Simulation summary

Ga₂Mg₂S₂Se₃ in P3̄m1 / DD-r2SCANH with spin-orbit coupling / calculated VBM–CBM gap 1.97 eV
CaNSi in P3̄m1 / DFT-HSE06 / calculated VBM–CBM gap 0.33 eV
Ag₈Ga₇LuS₃₂Zn₁₆ in I4̄2m / r2SCANh / calculated VBM–CBM gap 2.71 eV
MgCl4 in R-3m / DFT-HSE06 / calculated VBM–CBM gap 3.49 eV